With r²SCAN+U, we obtain for VSiO₃ in R3̄ a shear modulus of 141 GPa and an E of 351 GPa.

With r²SCAN+rVV10, we obtain for YBe2(BO3)2(OH)·H2O in P1 a shear modulus of 48 GPa and an E of 120 GPa.

Calculations on WRh₂O₆ in P321 with r²SCAN+U yield a shear modulus of 98 GPa and an E of 258 GPa.

Calculations on Y₃Te₄ in R3̄m with r²SCAN+rVV10 yield a shear modulus of 18 GPa and an E of 46 GPa.